Crystal; System; Method; Remark; Result
gaseous HfCl3(hmds); name: (bis(trimethylsilyl)amido)trichlorohafnium; ωB97X-D3(BJ); -; "stockholder (Hirshfeld) charge on Hf 0.66 e; minimum Hirshfeld charge on a single Cl atom -0.21 e; most positive chlorine Hirshfeld atomic charge -0.17 e; Hirshfeld charge on the hexamethyldisilazide ligand -0.08 e"
silanol-terminated SiO2 (α-cristobalite, (101) face) with 4.9 single ≡Si–OH sites per nm²; "surface O atom (bonded to Si; 2.8 Å below the adsorbate-free surface's top heavy atom) beside adsorbed atomic F, coverage 0.61 per nm²"; r2SCAN on r2SCAN+rVV10 geometries; "at best metastable, as a reacted form is lower; a bond of the surface opens; less sure, as electrons probably drifted into a level that the hole pulls down"; "Bader charge of O with the core hole (hole charge included) -0.78 e; μ_spin(O) with the core hole 0.12 μB"